Computed values

Formula  Space group  Method  Temperature coefficient of resistivity at 300 K [% per K]  Electrical resistivity at 77 K [micro-ohm cm]  Resistivity of a 8 nm nanowire along the most favorable of the three axes at 300 K [micro-ohm cm]  Current-weighted carrier mean free path ℓ (300 K) [nm]  Drude momentum relaxation time at 300 K [fs]  κel at 300 K from the Wiedemann–Franz relation [W/mK]
samarium palladium germanide SmPd2Ge2  I4/mmm  r2SCAN  0.35  4.0  19  6.5  8.0  36
intermetallic PaPt3  P6_3/mmc  PBEsol with spin–orbit coupling  0.34  7.0  55  7.2  15  22
titanium silicide TiSi  Cmcm  r2SCAN  0.42  1.3  37  15  31  43
Sc3Rh4In  R-3m  r2SCAN  0.37  2.7  77  25  61  40
protactinium oxide PaO2  Fm-3m  PBEsol with spin–orbit coupling  0.45  3.2  72  3.4  13  15
intermetallic LaNiZnSn2  P4/nmm  r2SCAN  0.35  4.3  36  9.9  14  34
Sc4RuPd3  P4/mmm  r2SCAN  0.35  1.9  13  12  17  74
yttrium copper telluride Y2Cu2Te  P-6m2  PBEsol with spin–orbit coupling  0.35  8.4  48  5.3  11  17
zirconium tin nitride Zr5Sn3N  P6_3/mcm  r2SCAN  0.37  13  63  3.7  9.8  9.2
RhIn3  P42/mnm  r2SCAN  0.34  16  100  6.6  10  10
rhodium telluride Rh3Te8  R-3  PBEsol with spin–orbit coupling  0.35  13  86  6.8  12  11
intermetallic BaPtSn  P2_13  r2SCAN  0.34  8.6  94  14  25  18